First-principles data

When interstitial N in alpha-Ga2O3 (R-3c) is calculated with r2SCAN, the distance from the N atom to its nearest neighbour, O (charge +5) is 1.27 Å, the distance from the N atom to its nearest neighbour, O (charge +3) is 1.43 Å, the distance from the N atom to its nearest neighbour, O (charge +1) is 1.28 Å, the distance from the N atom to its nearest neighbour, O (charge 0) is 1.33 Å and the distance from the N atom to its nearest neighbour, O (charge -1) is 1.43 Å.

We ran HSE06 on substitutional N on the O site in monoclinic HfO2 (P21/c) (on the 4e site with 3 Hf + 1 O neighbours at a mean 2.19 Å) and found that its distance from the N atom to its nearest neighbour, O (charge +5) is 1.25 Å, its displacement of the N atom from the lattice site (charge +5) is 1.19 Å, its distance from the N atom to its nearest neighbour, O (charge +4) is 1.33 Å, its displacement of the N atom from the lattice site (charge +4) is 1.06 Å, its distance from the N atom to its nearest neighbour, O (charge +3) is 1.43 Å and its displacement of the N atom from the lattice site (charge +3) is 0.90 Å.

When N on O's site in ZrO2 (P42/nmc) is calculated with r2SCAN (remark: this charge state isn't settled), the distance from the N atom to its nearest neighbour, O (charge +2) is 1.38 Å and the displacement of the N atom from the lattice site (charge +2) is 1.25 Å.

We ran r2SCAN on the N interstitial in B-Ta2O5 (C2/c) (remark: this charge state isn't settled) and found that its distance from the N atom to its nearest neighbour, O (charge +3) is 1.26 Å, its distance from the N atom to its nearest neighbour, O (charge -1) is 1.46 Å and its distance from the N atom to its nearest neighbour, Ta (charge -3) is 2.11 Å.